Computed values

formula & case & theory & Hirshfeld charge on the Ti atom [e] & Hirshfeld charge on the cyclopentadienyl ligand [e] & Hirshfeld charge on each Cl atom [e] & Hirshfeld spin population on the Ti atom & Hirshfeld spin population on the cyclopentadienyl ligand & Hirshfeld spin population on each Cl atom \\
\hline
gaseous TiCpCl2 & name: dichloro(cyclopentadienyl)titanium & ωB97X-D3(BJ) & 0.36 & 0.09 & -0.23 & 0.94 & 0.05 & 0.00 \\